Calculated properties

Compound, System, Theory, Remark, Result
gas-phase ion-pair formation e⁻ + Ta(NMe2)5 → Ta(NMe2)4⁺ + NMe2⁻ + e⁻, -, ωB97M-V//ωB97X-D3(BJ), not checked against measurements, reaction threshold energy from thermochemistry at 0 K 6.79 eV
adatom of Se on the S face of free-standing Janus 2H-WSSe monolayer, -, dielectric-dependent range-separated hybrid r²SCAN, a charge is only barely stable, most stable charge state for EF at midgap 0.00 e; highest stable charge state 1 e; most negative stable charge state -1 e
neutral Rb atom interacting with a neutral Tl atom in vacuum, "collision: head-on, energy: CM frame, electronic state: lowest found", scalar-relativistic LDA, "not checked against measurements; lacks spin-orbit coupling, which matters here", distance of closest approach at 1 eV 2.433 Å; distance of closest approach at 3 eV 2.188 Å; distance of closest approach at 10 eV 1.864 Å; distance of closest approach at 30 eV 1.554 Å; distance of closest approach at 100 eV 1.233 Å
gaseous BO2, name: boron dioxide, CCSD(T)//ωB97X-D3(BJ), not checked against measurements, IP_vert 13.14 eV; adiabatic ionization energy 13.09 eV; EA_vert 4.51 eV; negative-ion vertical detachment energy 4.51 eV